Relaxed structures from a DFT study of the reaction InMe3 → InMe2* + Me* (dissociative adsorption) on bare W(110)

They can include metastable forms and reference structures, such as a clean host or a free molecule. Learned potentials proposed many of the starting structures, and made any amorphous part.

A slab (C3H9InW64), relaxed in r2SCAN+rVV10 with the first 32 atoms held:
77
Lattice="10.9511 0 0 -3.6504 10.3248 0 0 0 25" pbc="T T F"
W 0.913 1.291 6
W 3.65 1.291 6
W 6.388 1.291 6
W 9.126 1.291 6
W 0 3.872 6
W 2.738 3.872 6
W 5.475 3.872 6
W 8.213 3.872 6
W -0.913 6.453 6
W 1.825 6.453 6
W 4.563 6.453 6
W 7.301 6.453 6
W -1.825 9.034 6
W 0.913 9.034 6
W 3.65 9.034 6
W 6.388 9.034 6
W 0 0 8.235
W 2.738 0 8.235
W 5.476 0 8.235
W 8.213 0 8.235
W -0.913 2.581 8.235
W 1.825 2.581 8.235
W 4.563 2.581 8.235
W 7.301 2.581 8.235
W -1.825 5.162 8.235
W 0.913 5.162 8.235
W 3.65 5.162 8.235
W 6.388 5.162 8.235
W -2.738 7.744 8.235
W 0 7.744 8.235
W 2.738 7.744 8.235
W 5.475 7.744 8.235
W 0.913 1.293 10.479
W 3.657 1.286 10.481
W 6.386 1.291 10.481
W 9.119 1.291 10.473
W 0.003 3.871 10.484
W 2.745 3.876 10.465
W 5.482 3.868 10.481
W 8.222 3.874 10.472
W -0.913 6.452 10.483
W 1.824 6.455 10.478
W 4.562 6.452 10.476
W 7.301 6.452 10.482
W -1.824 9.035 10.482
W 0.913 9.026 10.473
W 3.646 9.031 10.482
W 6.391 9.03 10.474
W 0.908 5.162 12.646
W 3.654 5.153 12.629
W 6.38 5.171 12.637
W 9.114 5.156 12.64
W -2.728 7.746 12.648
W 0.011 7.745 12.643
W 5.485 7.744 12.642
W 2.742 7.757 12.643
W -0.916 10.319 12.638
W 4.61 10.3 12.626
W 5.499 0.001 12.677
W 1.846 2.574 12.659
W 4.541 2.593 12.655
W 7.304 2.562 12.672
W 10.008 2.572 12.666
W -3.637 10.32 12.652
C 5.772 1.727 14.359
H 5.728 0.679 14.764
H 6.742 2.119 14.768
H 4.988 2.278 14.923
In 0.47 2.452 15.159
H 8.858 3.061 16
H 2.936 3.266 16.092
H 9.216 1.351 16.333
H 2.795 1.501 16.279
C 9.608 2.368 16.378
C 2.278 2.454 16.395
H 1.971 2.586 17.434
H 9.872 2.622 17.405

A slab (C3H9InW64), relaxed in r2SCAN+rVV10 with the first 32 atoms held:
77
Lattice="10.9511 0 0 -3.6504 10.3248 0 0 0 25" pbc="T T F"
W 0.913 1.291 6
W 3.65 1.291 6
W 6.388 1.291 6
W 9.126 1.291 6
W 0 3.872 6
W 2.738 3.872 6
W 5.475 3.872 6
W 8.213 3.872 6
W -0.913 6.453 6
W 1.825 6.453 6
W 4.563 6.453 6
W 7.301 6.453 6
W -1.825 9.034 6
W 0.913 9.034 6
W 3.65 9.034 6
W 6.388 9.034 6
W 0 0 8.235
W 2.738 0 8.235
W 5.476 0 8.235
W 8.213 0 8.235
W -0.913 2.581 8.235
W 1.825 2.581 8.235
W 4.563 2.581 8.235
W 7.301 2.581 8.235
W -1.825 5.162 8.235
W 0.913 5.162 8.235
W 3.65 5.162 8.235
W 6.388 5.162 8.235
W -2.738 7.744 8.235
W 0 7.744 8.235
W 2.738 7.744 8.235
W 5.475 7.744 8.235
W 0.913 1.293 10.48
W 3.656 1.286 10.482
W 6.386 1.29 10.481
W 9.118 1.291 10.472
W 0.003 3.871 10.484
W 2.745 3.875 10.466
W 5.482 3.868 10.481
W 8.222 3.873 10.472
W -0.913 6.452 10.483
W 1.824 6.454 10.478
W 4.562 6.452 10.476
W 7.301 6.452 10.481
W -1.824 9.035 10.482
W 0.913 9.025 10.473
W 3.646 9.031 10.482
W 6.391 9.029 10.473
W 0.908 5.162 12.646
W 3.655 5.153 12.628
W 6.38 5.17 12.636
W 9.114 5.155 12.642
W -2.727 7.745 12.648
W 0.011 7.746 12.643
W 5.485 7.743 12.642
W 2.743 7.757 12.643
W -0.917 10.319 12.639
W 4.609 10.299 12.626
W 5.498 0.001 12.677
W 1.844 2.575 12.66
W 4.541 2.594 12.655
W 7.305 2.562 12.673
W 10.008 2.571 12.666
W -3.638 10.319 12.651
C 5.772 1.727 14.358
H 5.727 0.68 14.766
H 6.741 2.12 14.767
H 4.985 2.277 14.919
In 0.466 2.376 15.16
H 8.864 2.943 16.051
H 2.948 3.192 16.059
H 9.227 1.223 16.312
H 2.782 1.436 16.295
C 9.618 2.237 16.396
C 2.278 2.398 16.385
H 9.888 2.451 17.431
H 1.978 2.562 17.421

A slab (C3H9InW64), relaxed in r2SCAN+rVV10 with the first 32 atoms held:
77
Lattice="10.9511 0 0 -3.6504 10.3248 0 0 0 25" pbc="T T F"
W 0.913 1.291 6
W 3.65 1.291 6
W 6.388 1.291 6
W 9.126 1.291 6
W 0 3.872 6
W 2.738 3.872 6
W 5.475 3.872 6
W 8.213 3.872 6
W -0.913 6.453 6
W 1.825 6.453 6
W 4.563 6.453 6
W 7.301 6.453 6
W -1.825 9.034 6
W 0.913 9.034 6
W 3.65 9.034 6
W 6.388 9.034 6
W 0 0 8.235
W 2.738 0 8.235
W 5.476 0 8.235
W 8.213 0 8.235
W -0.913 2.581 8.235
W 1.825 2.581 8.235
W 4.563 2.581 8.235
W 7.301 2.581 8.235
W -1.825 5.162 8.235
W 0.913 5.162 8.235
W 3.65 5.162 8.235
W 6.388 5.162 8.235
W -2.738 7.744 8.235
W 0 7.744 8.235
W 2.738 7.744 8.235
W 5.475 7.744 8.235
W 0.909 1.294 10.489
W 3.65 1.291 10.488
W 6.387 1.292 10.479
W 9.118 1.288 10.467
W 0.005 3.868 10.486
W 2.734 3.874 10.489
W 5.477 3.876 10.465
W 8.217 3.869 10.48
W -0.909 6.45 10.48
W 1.825 6.461 10.467
W 4.561 6.456 10.478
W 7.299 6.455 10.476
W -1.829 9.032 10.466
W 0.911 9.034 10.479
W 3.648 9.036 10.48
W 6.385 9.035 10.478
W 8.213 0.015 12.64
W 7.323 2.589 12.633
W 3.653 5.163 12.634
W 6.376 5.161 12.632
W 9.073 5.2 12.634
W 0.001 7.722 12.635
W 2.723 7.738 12.639
W -2.74 7.756 12.633
W 5.466 7.75 12.641
W -3.649 10.323 12.635
W -0.908 2.597 12.676
W 1.843 2.568 12.689
W 4.569 2.606 12.67
W 0.9 5.153 12.676
W -0.935 10.311 12.669
W 1.833 10.317 12.651
C 0.557 3.477 14.36
H -0.414 3.082 14.767
H 0.603 4.524 14.767
H 1.34 2.923 14.927
In 3.777 1.211 15.036
H 5.45 3.368 15.719
H -1.599 9.478 15.822
C 4.729 2.761 16.261
C -0.917 10.137 16.352
H 3.939 3.397 16.663
H -0.147 9.546 16.849
H 2.19 0.403 17.091
H 5.225 2.228 17.074

A slab (C3H9InW64), relaxed in r2SCAN+rVV10 with the first 32 atoms held:
77
Lattice="10.9511 0 0 -3.6504 10.3248 0 0 0 25" pbc="T T F"
W 0.913 1.291 6
W 3.65 1.291 6
W 6.388 1.291 6
W 9.126 1.291 6
W 0 3.872 6
W 2.738 3.872 6
W 5.476 3.872 6
W 8.213 3.872 6
W -0.913 6.453 6
W 1.825 6.453 6
W 4.563 6.453 6
W 7.301 6.453 6
W -1.825 9.034 6
W 0.913 9.034 6
W 3.65 9.034 6
W 6.388 9.034 6
W 0 0 8.235
W 2.738 0 8.235
W 5.476 0 8.235
W 8.213 0 8.235
W -0.913 2.581 8.235
W 1.825 2.581 8.235
W 4.563 2.581 8.235
W 7.301 2.581 8.235
W -1.825 5.162 8.235
W 0.913 5.162 8.235
W 3.65 5.162 8.235
W 6.388 5.162 8.235
W -2.738 7.744 8.235
W 0 7.744 8.235
W 2.738 7.744 8.235
W 5.476 7.744 8.235
W 0.911 1.294 10.482
W 3.646 1.29 10.493
W 6.382 1.302 10.483
W 9.12 1.298 10.478
W 0.01 3.873 10.464
W 2.754 3.862 10.483
W 5.489 3.861 10.488
W 8.221 3.87 10.479
W 1.828 6.448 10.474
W 4.563 6.449 10.478
W -0.917 6.452 10.476
W 7.298 6.456 10.471
W -1.826 9.03 10.474
W 0.898 9.021 10.458
W 3.657 9.03 10.479
W 6.39 9.037 10.469
W 1.792 2.596 12.649
W -1.817 5.209 12.596
W 0.931 5.17 12.623
W 3.66 5.163 12.639
W 6.39 5.171 12.631
W 5.486 7.733 12.642
W -2.729 7.765 12.64
W 0.017 7.781 12.634
W 1.827 10.243 12.623
W 4.562 10.268 12.641
W 7.277 10.31 12.623
W 2.757 0.019 12.695
W -0.904 2.565 12.681
W 4.594 2.57 12.746
W 7.349 2.627 12.734
W 2.75 7.727 12.655
C 2.881 1.774 14.407
C 8.717 2.602 14.648
H 9.82 2.922 14.667
H 2.87 0.742 14.836
H 3.821 2.238 14.818
In 6.242 1.054 14.945
H 2.055 2.322 14.912
H 8.288 3.433 15.218
H 8.751 1.714 15.286
C 6.415 1.287 17.075
H 6.551 2.341 17.315
H 7.271 0.717 17.434
H 5.513 0.917 17.56
